Simulation summary

At the r2SCAN level, LiCu<sub>3</sub>AlSbO<sub>6</sub> (space group C2/c, #15) shows a ρ<sub>calc</sub> of 5.55 g/cm^3, a decomposition energy ΔE<sub>d</sub> (compound minus competing phases) of 4 meV per atom and a crystal binding energy relative to isolated atoms of 4.68 eV per atom.

At the r2SCAN level, Ti<sub>13</sub>Pt<sub>19</sub>N<sub>6</sub> (space group Pm-3m, #221) shows a calculated band gap of 0.00 eV.

According to HSE06, Ca<sub>15</sub>OsO<sub>16</sub> (space group Im-3m, #229) has a calculated band gap of 3.52 eV.

According to r2SCAN, ReGe<sub>2</sub> (space group I4/mmm, #139) has an atomic volume of 14.8 Å3/atom.

At the r2SCAN+rVV10 level, RbNi<sub>6</sub>In<sub>3</sub>Sb<sub>2</sub> (space group P-3m1, #164) shows a magnetic moment per atom of 0.00 μB per atom.

At the r2SCAN+rVV10 level, Mg3CdBeTe5 (space group P21) shows an atomic volume of 31.1 Å3/atom.

According to HSE06, InGa2Hf3Se9 (space group P-31m) has a calculated band gap of 1.02 eV.

According to r2SCANh, Ag<sub>23</sub>InBAs<sub>7</sub>S<sub>32</sub> (space group Cm, #8) has a formation energy from the elements of -0.20 eV per atom.

According to r2SCAN+U+rVV10, alpha-ferric oxide has a ρ<sub>calc</sub> of 5.27 g/cm^3. In the lab, it shows a density of 5.26 g/cm³ (α (hematite)).

At the r2SCAN level, Zr<sub>3</sub>Al (space group Pm-3m, #221) shows a shear modulus G of 59 GPa and a modulus of elasticity of 149 GPa. In experiments on Zr3Al (Pm-3m), the Young's modulus is 135 GPa (L1_2).

According to r2SCAN, Pt<sub>3</sub>GaSi<sub>5</sub> (space group Pmn2<sub>1</sub>, #31) has a calculated band gap of 0.00 eV.

At the r2SCAN level, Zr<sub>2</sub>Ta (space group P-3m1, #164) shows a ρ<sub>calc</sub> of 9.55 g/cm^3, a decomposition energy ΔE<sub>d</sub> (compound minus competing phases) of 188 meV per atom, a crystal binding energy relative to isolated atoms of 6.26 eV per atom and a D(E<sub>F</sub>) of 1.67 per eV per atom.